{"compound": "Ti3NbGa2C2", "space_group": "No. 156", "method": "r2SCAN", "plasma frequency ω_p [eV]": 3.01, "v_F,rms [×10⁵ m/s]": 3.64, "figure of merit ρ_0λ [×10⁻¹⁶ Ω m²]": 22.6, "minimum unscreened plasma frequency [eV]": 2.31, "maximum plasma frequency [eV]": 3.31, "figure of merit ρλ along the optimal transport axis [×10⁻¹⁶ Ω m²]": 18.9}
{"compound": "PtAu2Ga6", "space_group": "No. 71", "method": "r2SCAN", "plasma frequency ω_p [eV]": 7.23, "v_F,rms [×10⁵ m/s]": 9.65, "figure of merit ρ_0λ [×10⁻¹⁶ Ω m²]": 10.4, "minimum unscreened plasma frequency [eV]": 7.06, "maximum plasma frequency [eV]": 7.42, "figure of merit ρλ along the optimal transport axis [×10⁻¹⁶ Ω m²]": 9.87}
{"compound": "BaPd2Ga", "space_group": "No. 194", "method": "r2SCAN", "plasma frequency ω_p [eV]": 4.48, "v_F,rms [×10⁵ m/s]": 6.16, "figure of merit ρ_0λ [×10⁻¹⁶ Ω m²]": 16.1, "minimum unscreened plasma frequency [eV]": 1.69, "maximum plasma frequency [eV]": 5.36, "figure of merit ρλ along the optimal transport axis [×10⁻¹⁶ Ω m²]": 11.6}
{"compound": "NiRh4Pt4", "space_group": "No. 139", "method": "r2SCAN", "plasma frequency ω_p [eV]": 6.11, "v_F,rms [×10⁵ m/s]": 4.28, "figure of merit ρ_0λ [×10⁻¹⁶ Ω m²]": 6.34, "minimum unscreened plasma frequency [eV]": 6.09, "maximum plasma frequency [eV]": 6.14, "figure of merit ρλ along the optimal transport axis [×10⁻¹⁶ Ω m²]": 6.19}
{"compound": "K3Cu2Br2Cl5", "space_group": "No. 139", "method": "r2SCAN+U+rVV10", "plasma frequency ω_p [eV]": 1.92, "v_F,rms [×10⁵ m/s]": 4.49, "figure of merit ρ_0λ [×10⁻¹⁶ Ω m²]": 62.5, "minimum unscreened plasma frequency [eV]": 0.12, "maximum plasma frequency [eV]": 2.35, "figure of merit ρλ along the optimal transport axis [×10⁻¹⁶ Ω m²]": 41.7}
{"compound": "Rh2MnSi", "space_group": "No. 123", "method": "r2SCAN", "plasma frequency ω_p [eV]": 3.31, "v_F,rms [×10⁵ m/s]": 4.11, "figure of merit ρ_0λ [×10⁻¹⁶ Ω m²]": 20.8, "minimum unscreened plasma frequency [eV]": 2.80, "maximum plasma frequency [eV]": 4.14, "figure of merit ρλ along the optimal transport axis [×10⁻¹⁶ Ω m²]": 13.2}
{"compound": "Pa3Ni4Si4", "space_group": "No. 71", "method": "r2SCAN", "plasma frequency ω_p [eV]": 2.05, "v_F,rms [×10⁵ m/s]": 1.84, "figure of merit ρ_0λ [×10⁻¹⁶ Ω m²]": 23.2, "minimum unscreened plasma frequency [eV]": 1.92, "maximum plasma frequency [eV]": 2.25, "figure of merit ρλ along the optimal transport axis [×10⁻¹⁶ Ω m²]": 19.7}
{"compound": "Y5Zn4Ga", "space_group": "No. 123", "method": "r2SCAN", "plasma frequency ω_p [eV]": 3.61, "v_F,rms [×10⁵ m/s]": 3.73, "figure of merit ρ_0λ [×10⁻¹⁶ Ω m²]": 16.3, "minimum unscreened plasma frequency [eV]": 3.01, "maximum plasma frequency [eV]": 3.87, "figure of merit ρλ along the optimal transport axis [×10⁻¹⁶ Ω m²]": 14.2}
{"compound": "Zr2PtN", "space_group": "No. 63", "method": "r2SCAN", "plasma frequency ω_p [eV]": 4.13, "v_F,rms [×10⁵ m/s]": 3.79, "figure of merit ρ_0λ [×10⁻¹⁶ Ω m²]": 11.9, "minimum unscreened plasma frequency [eV]": 3.00, "maximum plasma frequency [eV]": 5.15, "figure of merit ρλ along the optimal transport axis [×10⁻¹⁶ Ω m²]": 8.84}
{"compound": "Ta2Ni2Ru", "space_group": "No. 127", "method": "r2SCAN", "plasma frequency ω_p [eV]": 3.65, "v_F,rms [×10⁵ m/s]": 3.49, "figure of merit ρ_0λ [×10⁻¹⁶ Ω m²]": 14.0, "minimum unscreened plasma frequency [eV]": 2.95, "maximum plasma frequency [eV]": 4.75, "figure of merit ρλ along the optimal transport axis [×10⁻¹⁶ Ω m²]": 9.46}
{"compound": "RuSi", "space_group": "No. 14", "method": "r2SCAN", "plasma frequency ω_p [eV]": 3.29, "v_F,rms [×10⁵ m/s]": 3.40, "figure of merit ρ_0λ [×10⁻¹⁶ Ω m²]": 16.9, "minimum unscreened plasma frequency [eV]": 2.25, "maximum plasma frequency [eV]": 4.06, "figure of merit ρλ along the optimal transport axis [×10⁻¹⁶ Ω m²]": 11.9}
{"compound": "Ba3Al4", "space_group": "No. 71", "method": "r2SCAN", "plasma frequency ω_p [eV]": 1.87, "v_F,rms [×10⁵ m/s]": 2.55, "figure of merit ρ_0λ [×10⁻¹⁶ Ω m²]": 38.6, "minimum unscreened plasma frequency [eV]": 1.02, "maximum plasma frequency [eV]": 2.57, "figure of merit ρλ along the optimal transport axis [×10⁻¹⁶ Ω m²]": 21.4}
{"compound": "LaNi5Ge3", "space_group": "No. 63", "method": "r2SCAN", "plasma frequency ω_p [eV]": 2.60, "v_F,rms [×10⁵ m/s]": 2.68, "figure of merit ρ_0λ [×10⁻¹⁶ Ω m²]": 21.7, "minimum unscreened plasma frequency [eV]": 2.40, "maximum plasma frequency [eV]": 2.92, "figure of merit ρλ along the optimal transport axis [×10⁻¹⁶ Ω m²]": 17.5}
{"compound": "Pd6In2Te", "space_group": "P-62m", "method": "r2SCAN", "plasma frequency ω_p [eV]": 3.88, "v_F,rms [×10⁵ m/s]": 6.49, "figure of merit ρ_0λ [×10⁻¹⁶ Ω m²]": 22.7, "minimum unscreened plasma frequency [eV]": 3.84, "maximum plasma frequency [eV]": 3.90, "figure of merit ρλ along the optimal transport axis [×10⁻¹⁶ Ω m²]": 22.4}
{"compound": "Y3Ir2Al3", "space_group": "Pnma", "method": "r2SCAN", "plasma frequency ω_p [eV]": 1.80, "v_F,rms [×10⁵ m/s]": 1.85, "figure of merit ρ_0λ [×10⁻¹⁶ Ω m²]": 30.9, "minimum unscreened plasma frequency [eV]": 1.56, "maximum plasma frequency [eV]": 2.15, "figure of merit ρλ along the optimal transport axis [×10⁻¹⁶ Ω m²]": 22.8}
{"compound": "Ca2NiN2", "space_group": "C2/m", "method": "r2SCAN", "plasma frequency ω_p [eV]": 0.33, "v_F,rms [×10⁵ m/s]": 1.15, "figure of merit ρ_0λ [×10⁻¹⁶ Ω m²]": 564, "minimum unscreened plasma frequency [eV]": 0.28, "maximum plasma frequency [eV]": 0.38, "figure of merit ρλ along the optimal transport axis [×10⁻¹⁶ Ω m²]": 449}
{"compound": "Pd5Ag2", "space_group": "R-3m", "method": "r2SCAN", "plasma frequency ω_p [eV]": 4.34, "v_F,rms [×10⁵ m/s]": 3.46, "figure of merit ρ_0λ [×10⁻¹⁶ Ω m²]": 12.4, "minimum unscreened plasma frequency [eV]": 4.02, "maximum plasma frequency [eV]": 4.91, "figure of merit ρλ along the optimal transport axis [×10⁻¹⁶ Ω m²]": 11.9}
{"compound": "CuAu3In", "space_group": "No. 59", "method": "r2SCAN", "plasma frequency ω_p [eV]": 5.90, "v_F,rms [×10⁵ m/s]": 8.40, "figure of merit ρ_0λ [×10⁻¹⁶ Ω m²]": 12.9, "minimum unscreened plasma frequency [eV]": 5.34, "maximum plasma frequency [eV]": 6.24, "figure of merit ρλ along the optimal transport axis [×10⁻¹⁶ Ω m²]": 12.1}
{"compound": "Ce3Ni2B2N3", "space_group": "No. 139", "method": "r2SCAN", "plasma frequency ω_p [eV]": 2.99, "v_F,rms [×10⁵ m/s]": 2.86, "figure of merit ρ_0λ [×10⁻¹⁶ Ω m²]": 17.5, "minimum unscreened plasma frequency [eV]": 2.11, "maximum plasma frequency [eV]": 3.34, "figure of merit ρλ along the optimal transport axis [×10⁻¹⁶ Ω m²]": 14.4}
{"compound": "Sr3Pd2", "space_group": "P4/mbm", "method": "r2SCAN", "plasma frequency ω_p [eV]": 1.72, "v_F,rms [×10⁵ m/s]": 4.21, "figure of merit ρ_0λ [×10⁻¹⁶ Ω m²]": 72.1, "minimum unscreened plasma frequency [eV]": 1.65, "maximum plasma frequency [eV]": 1.86, "figure of merit ρλ along the optimal transport axis [×10⁻¹⁶ Ω m²]": 60.3}
{"compound": "BaNiAl9", "space_group": "No. 194", "method": "r2SCAN", "plasma frequency ω_p [eV]": 4.35, "v_F,rms [×10⁵ m/s]": 6.45, "figure of merit ρ_0λ [×10⁻¹⁶ Ω m²]": 17.8, "minimum unscreened plasma frequency [eV]": 4.24, "maximum plasma frequency [eV]": 4.55, "figure of merit ρλ along the optimal transport axis [×10⁻¹⁶ Ω m²]": 16.7}
{"compound": "UCoSi2", "space_group": "No. 63", "method": "r2SCAN", "plasma frequency ω_p [eV]": 2.39, "v_F,rms [×10⁵ m/s]": 2.43, "figure of merit ρ_0λ [×10⁻¹⁶ Ω m²]": 21.9, "minimum unscreened plasma frequency [eV]": 1.63, "maximum plasma frequency [eV]": 3.12, "figure of merit ρλ along the optimal transport axis [×10⁻¹⁶ Ω m²]": 12.6}
{"compound": "Ni11Ge2Se4", "space_group": "No. 99", "method": "r2SCAN+rVV10", "plasma frequency ω_p [eV]": 2.92, "v_F,rms [×10⁵ m/s]": 3.24, "figure of merit ρ_0λ [×10⁻¹⁶ Ω m²]": 19.9, "minimum unscreened plasma frequency [eV]": 0.58, "maximum plasma frequency [eV]": 3.56, "figure of merit ρλ along the optimal transport axis [×10⁻¹⁶ Ω m²]": 13.5}
{"compound": "La6Ir3Pt", "space_group": "No. 11", "method": "r2SCAN", "plasma frequency ω_p [eV]": 2.01, "v_F,rms [×10⁵ m/s]": 2.69, "figure of merit ρ_0λ [×10⁻¹⁶ Ω m²]": 35.3, "minimum unscreened plasma frequency [eV]": 1.92, "maximum plasma frequency [eV]": 2.10, "figure of merit ρλ along the optimal transport axis [×10⁻¹⁶ Ω m²]": 33.5}